According to PBEsol, the band of the Si-O stretch of OH bonded to Ru and Si (one mode per cell) at the reacting site after the step O-Ru(C5H5)* + H2O → O-Ru(OH)* + CpH (earlier: RuCp2 binds at O-H and loses Cp as CpH) on α-cristobalite SiO$_{2}$(101) with a single-silanol density of 4.9 nm⁻² (supercell cross-section 1.6 nm²) (remark: the product may have lower forms) has a mean bond distance of the stretching bonds of 1.677 Å.